First-principles data

compound	space group	case	theory	remark	result	experimental value
Sr2CaWN4	Pmn21	-	HISS	-	calculated maximum bandgap in the neighbourhood of the Fermi energy 3.602 eV; calculated ε(lowest unoccupied) − ε(highest occupied) 3.602 eV	-
Cs2 S3 Si1	C2/m, no. 12	-	PBEsol+D3(BJ)	-	calculated maximum bandgap in the neighbourhood of the Fermi energy 2.866 eV; calculated ε(lowest unoccupied) − ε(highest occupied) 2.866 eV	-
Al1 As8 Ga7	P3m1, no. 156	-	GGA-PBEsol	-	calculated maximum bandgap in the neighbourhood of the Fermi energy 0.482 eV; calculated ε(lowest unoccupied) − ε(highest occupied) 0.482 eV	-
ZrSiO4	I41/amd	Rh substituting for Zr, 1 in 6	PBEsol0	doubtful: the moment doesn't fit the electron count, so bands are partly filled on this k-mesh	calculated maximum bandgap in the neighbourhood of the Fermi energy 1.767 eV; calculated ε(lowest unoccupied) − ε(highest occupied) 0.000 eV; net spin magnetization integrated over the cell 3.5 μ_B; maximum local spin moment 2.097 μ_B	undoped ZrSiO4 (body-centred tetragonal, I41/amd): band gap = 6.5 eV (approximate)